DFT results

Task: estimate the DFT (r2SCAN) result for AlB<sub>2</sub> (aluminum diboride) (P6/mmm).
Answer: electron-phonon resistivity at 300 K 4.0 μΩ cm

Q: What does DFT-PBEsol give for ordered Hf<sub>0.25</sub>Zr<sub>0.25</sub>Ti<sub>0.5</sub>N (Cmmm)?
A: The electron-phonon resistivity at 300 K is 20.2 μΩ cm.